Ir(CH2CHCH)(CO)3 adsorbed on Ir(100) by rev-vdW-DF2 => nearest-neighbour distance from adsorbate Ir to surface Ir 2.71 Å, minimum bond length from adsorbed-species carbon to surface iridium 2.00 Å, max. Ir-C bond length (adsorbate) 2.16 Å, length of the longest C-C bond within the adsorbed species 1.49 Å, max. C-O bond length (adsorbate) 1.18 Å